β-Ca2SiO4 (P21/c) was studied in r2SCAN, where its one-dimensional √⟨u²⟩ for O at 0 K equals 5.9 pm, its one-dimensional √⟨u²⟩ for O at room temperature equals 9.3 pm, its one-dimensional √⟨u²⟩ for Si at 0 K equals 4.1 pm, its one-dimensional √⟨u²⟩ for Si at room temperature equals 6.6 pm, its one-dimensional √⟨u²⟩ for Ca at 0 K equals 4.8 pm and its one-dimensional √⟨u²⟩ for Ca at room temperature equals 8.5 pm. ZnSnSbP (Cc, No. 9) was studied in r2SCAN, where its one-dimensional √⟨u²⟩ for Sb at 0 K equals 3.9 pm and its one-dimensional √⟨u²⟩ for Sb at room temperature equals 9.9 pm. wurtzite aluminum nitride was studied in r2SCAN, where its one-dimensional √⟨u²⟩ for N at 0 K equals 4.7 pm, its one-dimensional √⟨u²⟩ for N at room temperature equals 5.8 pm, its one-dimensional √⟨u²⟩ for Al at 0 K equals 4.1 pm and its one-dimensional √⟨u²⟩ for Al at room temperature equals 5.5 pm. monoclinic barium orthotitanate was studied in r2SCAN, where its one-dimensional √⟨u²⟩ for O at 0 K equals 6.8 pm, its one-dimensional √⟨u²⟩ for O at room temperature equals 12.3 pm, its one-dimensional √⟨u²⟩ for Ti at 0 K equals 4.0 pm, its one-dimensional √⟨u²⟩ for Ti at room temperature equals 8.0 pm, its one-dimensional √⟨u²⟩ for Ba at 0 K equals 3.9 pm and its one-dimensional √⟨u²⟩ for Ba at room temperature equals 9.8 pm. Within r2SCAN, wurtzite-stannite Cu$_2$HgGeS$_4$ (Pmn2$_1$, No. 31) is found to have a one-dimensional √⟨u²⟩ for S at 0 K of 5.0 pm, a one-dimensional √⟨u²⟩ for S at room temperature of 9.8 pm, a one-dimensional √⟨u²⟩ for Cu at 0 K of 5.4 pm, a one-dimensional √⟨u²⟩ for Cu at room temperature of 12.7 pm, a one-dimensional √⟨u²⟩ for Ge at 0 K of 4.1 pm and a one-dimensional √⟨u²⟩ for Ge at room temperature of 8.9 pm. Within r2SCAN, Ho(OH)$_2$Cl (P2$_1$/m, No. 11) is found to have a one-dimensional √⟨u²⟩ for H at 0 K of 13.8 pm, a one-dimensional √⟨u²⟩ for H at room temperature of 16.1 pm, a one-dimensional √⟨u²⟩ for O at 0 K of 5.7 pm, a one-dimensional √⟨u²⟩ for O at room temperature of 8.7 pm, a one-dimensional √⟨u²⟩ for Cl at 0 K of 5.7 pm and a one-dimensional √⟨u²⟩ for Cl at room temperature of 10.6 pm. dolomite (calcium magnesium carbonate) was studied in r2SCAN, where its one-dimensional √⟨u²⟩ for C at 0 K equals 5.1 pm, its one-dimensional √⟨u²⟩ for C at room temperature equals 7.9 pm, its one-dimensional √⟨u²⟩ for O at 0 K equals 6.0 pm, its one-dimensional √⟨u²⟩ for O at room temperature equals 9.7 pm, its one-dimensional √⟨u²⟩ for Mg at 0 K equals 5.1 pm and its one-dimensional √⟨u²⟩ for Mg at room temperature equals 8.1 pm. Within r2SCAN, PtIn$_6$Ga$_2$O$_8$ (Fm$\bar{3}$m, No. 225) is found to have a one-dimensional √⟨u²⟩ for O at 0 K of 5.4 pm, a one-dimensional √⟨u²⟩ for O at room temperature of 7.8 pm, a one-dimensional √⟨u²⟩ for Ga at 0 K of 3.7 pm, a one-dimensional √⟨u²⟩ for Ga at room temperature of 6.8 pm, a one-dimensional √⟨u²⟩ for In at 0 K of 3.5 pm and a one-dimensional √⟨u²⟩ for In at room temperature of 7.4 pm.